Relaxed structures from a DFT study of Mg on Al's site next to N on O's site in Al2O3 (R-3c)

They can include metastable forms, forms that only their symmetry keeps from distorting, and reference structures, such as a clean host or a free molecule. Many lattices were held, and may come from another functional. Learned potentials proposed many of the starting structures, and made any amorphous part.

A supercell with the defect (75 Al, 1 Mg, 1 N and 113 O atoms, net moment 2 μB), relaxed in HSE06:
190
Lattice="4.7596 10.9917 -4.3321 7.1393 -9.6178 -4.3321 -11.8989 -1.374 -4.3321" pbc="T T T"
Al -0.001 -0.01 -11.12
Al 0.002 -2.762 -10.604
Al -2.373 1.374 -10.591
Al 2.393 1.377 -10.604
O -3.111 -5.397 -9.751
O -0.926 -4.135 -9.767
O -3.125 -2.9 -9.784
O 1.652 -2.858 -9.756
O -0.724 -1.265 -9.776
O 4.045 -1.263 -9.754
O 1.491 -0.02 -9.78
O -0.71 1.258 -9.76
O 4.035 1.262 -9.751
O -3.254 -0.005 -9.718
O 6.221 0.001 -9.747
O 1.651 2.845 -9.747
O -3.107 2.853 -9.741
O -0.926 4.115 -9.745
O -3.116 5.375 -9.746
Al -2.401 -1.476 -8.961
Al -4.759 -5.499 -8.904
Al -0.009 -5.493 -8.901
Al 2.417 -1.397 -8.91
Al 7.138 -1.381 -8.914
Al 4.757 2.75 -8.904
Al -4.762 2.754 -8.901
Al -0.001 2.75 -8.901
Al -2.39 6.865 -8.911
Al 0.122 -0.023 -8.524
Al -4.759 -8.244 -8.426
Al -2.375 -4.137 -8.428
Al 2.37 -4.122 -8.417
Al -4.748 0.007 -8.418
Al 4.767 0.004 -8.428
Al 9.517 -0.007 -8.434
Al -2.387 4.127 -8.424
Al 2.378 4.113 -8.424
Al -4.755 8.245 -8.433
O -1.618 -2.62 -7.662
O -3.836 -9.622 -7.589
O -6.409 -8.361 -7.577
O -1.655 -8.355 -7.583
O -4.033 -6.763 -7.58
O 0.72 -6.751 -7.576
O -6.217 -5.503 -7.585
O -1.463 -5.496 -7.579
O 3.295 -5.483 -7.564
O -4.028 -4.238 -7.59
O 0.721 -4.227 -7.581
O 5.49 -4.235 -7.578
O -6.396 -2.633 -7.588
O 3.119 -2.638 -7.587
O 7.864 -2.643 -7.594
O -3.821 -1.36 -7.64
O 0.947 -1.377 -7.605
O 5.682 -1.377 -7.586
O 10.439 -1.38 -7.589
O -6.405 -0.107 -7.585
O 3.118 -0.113 -7.587
O 7.872 -0.113 -7.581
N -1.567 0.12 -7.607
O -4.058 1.514 -7.566
O 0.737 1.474 -7.596
O 5.49 1.487 -7.582
O 10.247 1.482 -7.592
O 3.304 2.744 -7.582
O 8.065 2.74 -7.571
O -6.233 2.755 -7.579
O -1.469 2.763 -7.561
O -4.043 4.021 -7.583
O 0.725 3.997 -7.578
O 5.488 4.009 -7.575
O -6.411 5.608 -7.588
O -1.657 5.603 -7.576
O 3.107 5.601 -7.583
O 0.914 6.848 -7.553
O -3.837 6.874 -7.586
O -6.408 8.126 -7.598
O -1.65 8.13 -7.584
O -4.024 9.731 -7.589
Al 9.515 -2.763 -6.754
Al -7.141 -6.872 -6.738
Al -2.386 -6.871 -6.735
Al 2.366 -6.856 -6.722
Al 4.761 -2.752 -6.736
Al -4.739 -2.746 -6.737
Al -0.016 -2.725 -6.748
Al -7.145 1.371 -6.738
Al 2.39 1.37 -6.736
Al 7.135 1.368 -6.741
Al -4.759 5.507 -6.74
Al -0.006 5.485 -6.732
Al 4.758 5.499 -6.743
Al -2.374 9.616 -6.745
Al -2.474 1.487 -6.622
Al 2.38 -9.611 -6.252
Al -4.768 -5.494 -6.254
Al -0.006 -5.484 -6.255
Al -7.129 -1.375 -6.262
Al 2.385 -1.379 -6.255
Al 7.125 -1.383 -6.275
Al -9.523 2.742 -6.259
Al 0 2.746 -6.254
Al 4.766 2.75 -6.256
Al -2.374 6.868 -6.265
Al 2.371 6.863 -6.261
Al 7.137 6.868 -6.261
Al 4.757 -5.498 -6.246
Al -4.804 2.775 -6.25
Mg -2.43 -1.396 -6.112
O 4.03 -9.732 -5.413
O 1.646 -8.131 -5.4
O 6.41 -8.137 -5.417
O -0.924 -6.869 -5.415
O 3.835 -6.867 -5.399
O -3.117 -5.632 -5.41
O 1.645 -5.608 -5.409
O 6.411 -5.612 -5.412
O -5.531 -4.032 -5.424
O -0.742 -4 -5.426
O 4.037 -4.012 -5.411
O -3.391 -2.866 -5.375
O 1.485 -2.764 -5.424
O 6.217 -2.752 -5.42
O -8.062 -2.746 -5.419
O -10.246 -1.485 -5.416
O -5.481 -1.477 -5.425
O -0.62 -1.475 -5.412
O 4.039 -1.485 -5.418
O -7.868 0.111 -5.42
O 1.668 0.118 -5.418
O 6.418 0.115 -5.432
O -3.16 0.246 -5.353
O -10.443 1.369 -5.418
O -5.704 1.392 -5.405
O -0.929 1.392 -5.4
O 3.848 1.377 -5.416
O -7.878 2.638 -5.413
O 1.653 2.632 -5.42
O 6.426 2.633 -5.415
O -3.146 2.709 -5.392
O -5.504 4.249 -5.411
O -0.731 4.232 -5.408
O 4.031 4.23 -5.416
O -3.307 5.509 -5.412
O 1.458 5.485 -5.411
O 6.213 5.495 -5.418
O -0.733 6.752 -5.413
O 4.027 6.756 -5.421
O 1.65 8.353 -5.418
O 6.414 8.352 -5.417
O 3.836 9.613 -5.418
Al 4.759 -8.247 -4.574
Al -2.391 -4.142 -4.569
Al 2.385 -4.124 -4.574
Al -9.516 -0.002 -4.582
Al -4.778 0.015 -4.562
Al 0.013 0.005 -4.573
Al 4.771 0.001 -4.576
Al -2.384 4.15 -4.557
Al 2.38 4.115 -4.575
Al 4.761 8.24 -4.584
Al 2.378 -6.874 -4.082
Al -4.76 -2.772 -4.093
Al 0.01 -2.734 -4.106
Al 4.765 -2.747 -4.089
Al -7.146 1.382 -4.091
Al 2.387 1.369 -4.092
Al 0.003 5.489 -4.093
Al 4.753 5.496 -4.098
Al -2.404 1.374 -4.04
O 0.922 -4.12 -3.254
O -1.654 -2.86 -3.26
O -4.034 -1.261 -3.252
O 3.311 -0.001 -3.252
O 0.731 1.262 -3.252
O 3.107 2.856 -3.251
O 3.104 5.377 -3.258
O 3.107 -5.388 -3.246
O 3.116 -2.862 -3.246
O 0.742 -1.26 -3.235
O -6.222 0.005 -3.249
O -1.456 -0.005 -3.244
O -4.049 1.28 -3.204
O -1.659 2.861 -3.237
O 0.92 4.114 -3.249
Al -2.384 -1.381 -2.412
Al 2.388 -1.375 -2.409
Al -0.001 2.744 -2.406
Al 0.003 -0.008 -1.928

A supercell with the defect (75 Al, 1 Mg, 1 N and 113 O atoms), relaxed in HSE06:
190
Lattice="4.7596 10.9917 -4.3321 7.1393 -9.6178 -4.3321 -11.8989 -1.374 -4.3321" pbc="T T T"
Al 0.004 0.013 -11.081
Al -0.005 -2.733 -10.589
Al -2.366 1.395 -10.607
Al 2.388 1.374 -10.594
O -3.111 -5.296 -9.756
O -1.006 -4.077 -9.772
O 1.641 -2.859 -9.75
O 4.037 -1.262 -9.75
O -0.707 -1.237 -9.77
O -3.288 0.045 -9.788
O -0.705 1.281 -9.771
O 4.036 1.262 -9.759
O -3.105 2.866 -9.754
O 1.475 0.002 -9.75
O 6.224 0.003 -9.746
O 1.656 2.851 -9.745
O -0.926 4.115 -9.741
O -3.117 5.378 -9.74
O -3.484 -2.524 -9.202
Al -4.766 -5.494 -8.892
Al -0.016 -5.484 -8.9
Al 2.391 -1.379 -8.903
Al 7.14 -1.361 -8.898
Al -4.747 2.74 -8.909
Al 0.002 2.754 -8.9
Al 4.763 2.751 -8.919
Al -2.396 6.863 -8.897
Al -2.245 -1.2 -8.826
Al -4.791 -0.01 -8.519
Al -4.759 -8.249 -8.425
Al 2.376 -4.125 -8.425
Al 0.063 0.038 -8.42
Al 4.758 0.009 -8.433
Al 9.515 0.008 -8.424
Al -2.38 4.119 -8.416
Al 2.378 4.115 -8.42
Al -4.761 8.246 -8.422
Al -2.376 -4.098 -8.333
N -3.897 -1.643 -7.923
O -3.829 -9.621 -7.589
O -6.411 -8.35 -7.588
O -1.646 -8.358 -7.586
O -4.026 -6.782 -7.586
O 0.725 -6.755 -7.587
O -6.226 -5.511 -7.585
O -1.46 -5.501 -7.58
O 3.302 -5.491 -7.585
O 0.729 -4.24 -7.591
O 5.493 -4.23 -7.573
O -6.448 -2.659 -7.576
O -1.544 -2.655 -7.635
O 3.114 -2.638 -7.594
O 0.952 -1.36 -7.586
O 5.677 -1.379 -7.589
O -6.41 -0.116 -7.599
O 3.122 -0.105 -7.581
O -1.587 -0.029 -7.618
O -4.039 1.454 -7.603
O 0.752 1.506 -7.578
O 5.488 1.506 -7.615
O 10.254 1.493 -7.595
O -6.214 2.739 -7.59
O -1.456 2.753 -7.575
O 3.305 2.75 -7.584
O 8.064 2.762 -7.609
O -4.039 4.004 -7.584
O 0.729 4.012 -7.57
O 5.488 4.018 -7.595
O -6.431 5.607 -7.578
O -1.658 5.603 -7.56
O 3.105 5.601 -7.573
O -3.843 6.869 -7.577
O -6.422 8.127 -7.585
O -1.646 8.128 -7.58
O -4.028 9.726 -7.582
O -4.037 -4.317 -7.536
O 7.896 -2.601 -7.502
O 10.394 -1.372 -7.536
O 7.872 -0.115 -7.55
O 0.915 6.848 -7.539
Al 9.585 -2.859 -6.837
Al 7.14 1.406 -6.779
Al 4.759 5.496 -6.753
Al -7.147 -6.868 -6.739
Al -2.379 -6.881 -6.732
Al 2.378 -6.867 -6.747
Al -4.788 -2.831 -6.713
Al 4.743 -2.756 -6.736
Al 0.02 -2.734 -6.726
Al -7.136 1.366 -6.747
Al -2.387 1.361 -6.734
Al 2.392 1.379 -6.731
Al -4.766 5.494 -6.738
Al -0.004 5.485 -6.719
Al -2.374 9.615 -6.746
Al 2.382 -9.614 -6.272
Al 0.002 -5.493 -6.255
Al 4.762 -5.498 -6.26
Al -7.132 -1.381 -6.269
Al 2.378 -1.372 -6.256
Al -4.763 2.743 -6.261
Al -0.007 2.745 -6.252
Al 4.757 2.751 -6.276
Al -2.376 6.868 -6.25
Al 2.374 6.869 -6.255
Al 7.138 6.87 -6.26
Al -4.761 -5.525 -6.241
Mg -2.35 -1.43 -6.187
Al 7.041 -1.32 -6.239
Al -9.526 2.729 -6.247
O -5.467 -1.488 -5.459
O 6.302 0.177 -5.506
O 4.027 -9.734 -5.415
O 1.65 -8.129 -5.429
O 6.412 -8.132 -5.419
O -0.92 -6.872 -5.42
O 3.84 -6.865 -5.423
O -3.109 -5.639 -5.4
O 1.654 -5.609 -5.42
O 6.418 -5.605 -5.418
O -5.533 -4.05 -5.408
O -0.727 -4.022 -5.408
O 4.035 -4.016 -5.416
O -3.381 -2.865 -5.375
O 1.498 -2.774 -5.426
O -8.065 -2.744 -5.408
O 6.205 -2.739 -5.405
O -10.248 -1.485 -5.405
O -0.595 -1.508 -5.369
O 4.022 -1.49 -5.42
O -7.865 0.111 -5.423
O 1.665 0.121 -5.411
O -3.156 0.188 -5.421
O -10.44 1.376 -5.411
O -5.698 1.382 -5.419
O -0.92 1.375 -5.408
O 3.827 1.391 -5.417
O 1.644 2.642 -5.409
O -7.883 2.652 -5.417
O -3.114 2.666 -5.426
O 6.41 2.657 -5.445
O -5.51 4.24 -5.427
O -0.722 4.238 -5.402
O 4.035 4.232 -5.427
O -3.308 5.499 -5.414
O 1.463 5.503 -5.376
O 6.219 5.494 -5.417
O -0.722 6.759 -5.382
O 4.026 6.759 -5.404
O 6.415 8.35 -5.405
O 1.649 8.354 -5.397
O 3.833 9.61 -5.404
Al 4.758 -8.24 -4.586
Al -2.382 -4.142 -4.566
Al 2.384 -4.128 -4.574
Al -9.512 -0.003 -4.573
Al -4.758 0.001 -4.59
Al 0.01 -0.005 -4.571
Al 4.727 0.003 -4.575
Al -2.382 4.124 -4.574
Al 2.388 4.105 -4.58
Al 4.768 8.243 -4.58
Al 2.377 -6.863 -4.107
Al -4.746 -2.776 -4.087
Al 4.746 -2.756 -4.086
Al 0.012 -2.736 -4.09
Al -7.135 1.376 -4.096
Al -2.393 1.369 -4.107
Al 2.372 1.374 -4.089
Al 0.002 5.502 -4.07
Al 4.79 5.48 -4.119
O 3.105 -5.385 -3.253
O -4.031 -1.267 -3.254
O -6.215 -0.007 -3.263
O -1.654 2.861 -3.253
O 3.142 5.332 -3.273
O 0.921 -4.121 -3.245
O -1.654 -2.866 -3.241
O 3.104 -2.866 -3.241
O 0.745 -1.262 -3.214
O -1.459 -0.004 -3.249
O 3.296 0.004 -3.249
O -4.037 1.267 -3.242
O 0.728 1.265 -3.245
O 3.106 2.851 -3.246
O 0.93 4.134 -3.226
Al -2.381 -1.377 -2.414
Al 2.387 -1.374 -2.398
Al -0.008 2.744 -2.408
Al 0.003 -0.007 -1.925
